Computed values

According to r2SCAN+rVV10, the reaction O-SiMe3* + SiH(NMe2)3 → O-SiH(NMe2)2* + SiMe3(NMe2) (inhibitor's displacement; following O-H* + SiMe3(NMe2) → O-SiMe3* + HNMe2; the grafted Si is bonded to one O of the surface) on silanol-terminated SiO₂(101) in the α-cristobalite structure, α_OH = 4.9 OH/nm² (single silanols only) (surface cell area 1.63 nm²) has a net charge of the reacting O atom from Bader analysis of the transition state of -1.65 e and a net charge of the reacting N atom from Bader analysis of the transition state of -1.56 e.